{"formula": "rhombohedral Ce2UOs3 intermetallic", "sg": "R-3m", "xc": "r2SCAN", "interband part of Im ε(ω) at a photon energy of 3 eV": 28, "interband part of Im ε(ω) at a photon energy of 5 eV": 13}
{"formula": "orthorhombic CaY5Au6 intermetallic", "sg": "Cmmm", "xc": "r2SCAN", "interband part of Im ε(ω) at a photon energy of 3 eV": 7.1, "interband part of Im ε(ω) at a photon energy of 5 eV": 6.6}
{"formula": "monoclinic CuAsSe2", "sg": "Cm", "xc": "r2SCAN+rVV10", "interband part of Im ε(ω) at a photon energy of 0.5 eV": 2.6, "interband part of Im ε(ω) at a photon energy of 0.75 eV": 4.8, "interband part of Im ε(ω) at a photon energy of 1 eV": 4.7, "interband part of Im ε(ω) at a photon energy of 1.25 eV": 4.2, "interband part of Im ε(ω) at a photon energy of 1.5 eV": 4.9, "interband part of Im ε(ω) at a photon energy of 2 eV": 8.3}
{"formula": "G-phase Mg6Ni16Ge7", "xc": "r2SCAN", "interband part of Im ε(ω) at a photon energy of 3 eV": 9.3, "interband part of Im ε(ω) at a photon energy of 5 eV": 6.7}
{"formula": "Sr2InBi4", "sg": "I4/mmm", "xc": "r2SCAN+rVV10", "interband part of Im ε(ω) at a photon energy of 3 eV": 4.4, "interband part of Im ε(ω) at a photon energy of 5 eV": 5.7}
{"formula": "rhombohedral La2Ni3Ir intermetallic", "sg": "R-3m", "xc": "r2SCAN", "interband part of Im ε(ω) at a photon energy of 0.5 eV": 39, "interband part of Im ε(ω) at a photon energy of 0.75 eV": 35, "interband part of Im ε(ω) at a photon energy of 1 eV": 52, "interband part of Im ε(ω) at a photon energy of 1.25 eV": 48, "interband part of Im ε(ω) at a photon energy of 1.5 eV": 39, "interband part of Im ε(ω) at a photon energy of 2 eV": 18}
{"formula": "SrNiGe2Si", "sg": "I4mm", "xc": "r2SCAN", "interband part of Im ε(ω) at a photon energy of 3 eV": 19, "interband part of Im ε(ω) at a photon energy of 5 eV": 9.3}
{"formula": "tetragonal Y2Cu3Sn6 intermetallic", "sg": "I4mm", "xc": "r2SCAN", "interband part of Im ε(ω) at a photon energy of 0.5 eV": 103, "interband part of Im ε(ω) at a photon energy of 0.75 eV": 52, "interband part of Im ε(ω) at a photon energy of 1 eV": 30, "interband part of Im ε(ω) at a photon energy of 1.25 eV": 25, "interband part of Im ε(ω) at a photon energy of 1.5 eV": 29, "interband part of Im ε(ω) at a photon energy of 2 eV": 19}
{"formula": "Ca2Pt2Cd", "sg": "Immm", "xc": "r2SCAN", "interband part of Im ε(ω) at a photon energy of 3 eV": 9.2, "interband part of Im ε(ω) at a photon energy of 5 eV": 5.5}
{"formula": "YCo2Ga2", "sg": "P4/nmm", "xc": "r2SCAN", "interband part of Im ε(ω) at a photon energy of 3 eV": 9.6, "interband part of Im ε(ω) at a photon energy of 5 eV": 6.2}
{"formula": "VMoGaC", "sg": "P-3m1", "xc": "r2SCAN", "interband part of Im ε(ω) at a photon energy of 0.5 eV": 47, "interband part of Im ε(ω) at a photon energy of 0.75 eV": 33, "interband part of Im ε(ω) at a photon energy of 1 eV": 26, "interband part of Im ε(ω) at a photon energy of 1.25 eV": 25, "interband part of Im ε(ω) at a photon energy of 1.5 eV": 22, "interband part of Im ε(ω) at a photon energy of 2 eV": 18}
{"formula": "triclinic Mg4In3Bi2 intermetallic", "sg": "P-1", "xc": "r2SCAN+rVV10", "interband part of Im ε(ω) at a photon energy of 3 eV": 11, "interband part of Im ε(ω) at a photon energy of 5 eV": 2.6}
{"formula": "orthorhombic BaAu4Sn intermetallic", "sg": "Cmcm", "xc": "r2SCAN", "interband part of Im ε(ω) at a photon energy of 3 eV": 11, "interband part of Im ε(ω) at a photon energy of 5 eV": 5.0}
{"formula": "Cu2TiGa", "sg": "F-43m", "xc": "r2SCAN", "interband part of Im ε(ω) at a photon energy of 0.5 eV": 16, "interband part of Im ε(ω) at a photon energy of 0.75 eV": 20, "interband part of Im ε(ω) at a photon energy of 1 eV": 22, "interband part of Im ε(ω) at a photon energy of 1.25 eV": 21, "interband part of Im ε(ω) at a photon energy of 1.5 eV": 21, "interband part of Im ε(ω) at a photon energy of 2 eV": 12}
{"formula": "tetragonal TiNb14In intermetallic", "sg": "P4/mmm", "xc": "r2SCAN", "interband part of Im ε(ω) at a photon energy of 0.5 eV": 122, "interband part of Im ε(ω) at a photon energy of 0.75 eV": 68, "interband part of Im ε(ω) at a photon energy of 1 eV": 57, "interband part of Im ε(ω) at a photon energy of 1.25 eV": 41, "interband part of Im ε(ω) at a photon energy of 1.5 eV": 32, "interband part of Im ε(ω) at a photon energy of 2 eV": 21}
{"formula": "orthorhombic Ag2ZnGa intermetallic", "sg": "Imm2", "xc": "r2SCAN", "interband part of Im ε(ω) at a photon energy of 0.5 eV": 54, "interband part of Im ε(ω) at a photon energy of 0.75 eV": 42, "interband part of Im ε(ω) at a photon energy of 1 eV": 26, "interband part of Im ε(ω) at a photon energy of 1.25 eV": 24, "interband part of Im ε(ω) at a photon energy of 1.5 eV": 24, "interband part of Im ε(ω) at a photon energy of 2 eV": 25}
{"formula": "tetragonal Ti2Ni intermetallic", "sg": "I4/mcm", "xc": "r2SCAN", "interband part of Im ε(ω) at a photon energy of 3 eV": 16, "interband part of Im ε(ω) at a photon energy of 5 eV": 7.1}
{"formula": "Pd8Bi2As", "sg": "P4/mmm", "xc": "r2SCAN", "interband part of Im ε(ω) at a photon energy of 0.5 eV": 50, "interband part of Im ε(ω) at a photon energy of 0.75 eV": 33, "interband part of Im ε(ω) at a photon energy of 1 eV": 29, "interband part of Im ε(ω) at a photon energy of 1.25 eV": 34, "interband part of Im ε(ω) at a photon energy of 1.5 eV": 37, "interband part of Im ε(ω) at a photon energy of 2 eV": 26}
{"formula": "Co2Sn3", "sg": "P63/mmc", "xc": "r2SCAN", "interband part of Im ε(ω) at a photon energy of 3 eV": 19, "interband part of Im ε(ω) at a photon energy of 5 eV": 9.9}
{"formula": "orthorhombic Pd3RhTe2 (palladium rhodium telluride)", "sg": "Ibam", "xc": "r2SCAN", "interband part of Im ε(ω) at a photon energy of 3 eV": 11, "interband part of Im ε(ω) at a photon energy of 5 eV": 5.6}
{"formula": "YRhIrIn", "sg": "F-43m", "xc": "r2SCAN", "interband part of Im ε(ω) at a photon energy of 0.5 eV": 90, "interband part of Im ε(ω) at a photon energy of 0.75 eV": 66, "interband part of Im ε(ω) at a photon energy of 1 eV": 51, "interband part of Im ε(ω) at a photon energy of 1.25 eV": 36, "interband part of Im ε(ω) at a photon energy of 1.5 eV": 21, "interband part of Im ε(ω) at a photon energy of 2 eV": 13}
{"formula": "hexagonal Y3Pd2In4 intermetallic", "sg": "P-6", "xc": "r2SCAN", "interband part of Im ε(ω) at a photon energy of 0.5 eV": 26, "interband part of Im ε(ω) at a photon energy of 0.75 eV": 26, "interband part of Im ε(ω) at a photon energy of 1 eV": 28, "interband part of Im ε(ω) at a photon energy of 1.25 eV": 30, "interband part of Im ε(ω) at a photon energy of 1.5 eV": 29, "interband part of Im ε(ω) at a photon energy of 2 eV": 20}
{"formula": "orthorhombic CaYIr2Ge4 (calcium yttrium iridium germanide)", "sg": "Immm", "xc": "r2SCAN", "interband part of Im ε(ω) at a photon energy of 0.5 eV": 38, "interband part of Im ε(ω) at a photon energy of 0.75 eV": 34, "interband part of Im ε(ω) at a photon energy of 1 eV": 24, "interband part of Im ε(ω) at a photon energy of 1.25 eV": 20, "interband part of Im ε(ω) at a photon energy of 1.5 eV": 18, "interband part of Im ε(ω) at a photon energy of 2 eV": 15}
{"formula": "orthorhombic AgSb (silver antimonide)", "sg": "Cmcm", "xc": "r2SCAN+rVV10", "interband part of Im ε(ω) at a photon energy of 3 eV": 10, "interband part of Im ε(ω) at a photon energy of 5 eV": 5.6}